Calculated properties

| compound | space group | case | theory | result |
|---|---|---|---|---|
| La1 O3 Y1 | P3̄m1 | sheared by +1.12% between the [112̄0] and [11̄00] axes | PET-OMAD-S (machine-learned potential) | strain-induced change in total energy 0.242 meV per atom; shear stress 0.497 GPa |
| Cd1 Ge1 O6 Si1 Zn1 | R3 | uniaxial strain ∥ [0001]: +1% | PBEsol | strain-induced change in total energy 0.476 meV per atom; σ (uniaxial, tension positive) 1.784 GPa |